{"formula": "ordered Cs0.5Rb0.5Br0.75I0.25", "sg": "Cmmm, No. 65", "xc": "hybrid DFT (HSE06)", "theoretical E_gap [eV]": 5.0}
{"formula": "Ge3InGaTe6", "sg": "R3m, No. 160", "case": "on the lattice of Ge3BiGaTe6", "xc": "hybrid DFT (HSE06)", "theoretical E_gap [eV]": 0.0}
{"formula": "ordered Sc0.25Al0.75N", "sg": "Pm, No. 6", "case": "+3% biaxial strain in the (100) plane, other dimensions held", "xc": "DD-RSH-CAM", "theoretical E_gap [eV]": 4.8}
{"formula": "MgScRh", "sg": "P-62m", "xc": "hybrid DFT (HSE06)", "theoretical E_gap [eV]": 0.0}